- TiTa$_{2}$Si$_{2}$C$_{5}$ (P3m1), P3m1 atomic arrangement with 20% mixed pairs: DFT (r2SCAN) a-axis lattice constant 3.241 angstrom, c 13.64 angstrom, crystal density 7.043 g/cm^3, average nearest-neighbor distance 1.977 angstrom
- Cm$_{3}$CdO$_{4}$ (R$\bar{3}$m): PBEsol+SOC (remark: doubtful) density of states within about 0.4 eV of the Fermi energy 0.580 states/eV per atom
- La2LuNiAl3Ge2 (Amm2), +3% uniaxial strain along [010]: DFT (PBEsol) theoretical VBM–CBM gap 0.0 eV
- Fe$_{2}$AsO (Imma): PBEsol+DMFT largest long-lived d-shell local moment in the paramagnetic state 2.291 Bohr magnetons, largest instantaneous d-shell magnetic moment 2.651 Bohr magnetons
- SnCuAu$_{2}$ (Fm$\bar{3}$m), P = 2 GPa: DFT (r2SCAN) density of states within about 0.2 eV of the Fermi energy 0.257 states/eV per atom, mean Fermi velocity ⟨v$_{F}$⟩ 9.858 10⁵ m/s
- AuCuBa$_{4}$As$_{2}$ (P4/mmm): DFT (r2SCAN) average electron effective mass 0.17 m0
- OsCsBr$_{6}$ (R$\bar{3}$m), P = 4 GPa: hybrid DFT (HSE06) theoretical VBM–CBM gap 0.7 eV
- GaRu$_{8}$ (I4/mmm): r²SCAN+rVV10 cell volume per atom 14 Å^3/atom